Calculations on intermetallic SrPtCu<sub>4</sub> [P-6m2] with r2SCAN meta-GGA yield an elastic stiffness C11 of 148 GPa, an elastic stiffness C12 of 78.8 GPa, an elastic stiffness C13 of 84.8 GPa, an elastic stiffness C33 of 208 GPa and an elastic stiffness C44 of 49.4 GPa. Calculations on Zn6GaAl12 [R-3] with r2SCAN meta-GGA yield a Zn-3d N(E<sub>F</sub>) per eV per Zn atom of 0.016, a Ga-4s N(E<sub>F</sub>) per eV per Ga atom of 0.11, a Ga-4p N(E<sub>F</sub>) per eV per Ga atom of 0.23 and an Al-3p N(E<sub>F</sub>) per eV per Al atom of 0.27. With r2SCAN meta-GGA, we obtain for intermetallic MgRh<sub>5</sub>Al<sub>4</sub> [P4/mmm] a calculated band gap of 0.00 eV. With r2SCAN meta-GGA, we obtain for Hg5O4Br2 [Ibam] an energy separation between the two highest valence bands of 0.00 eV.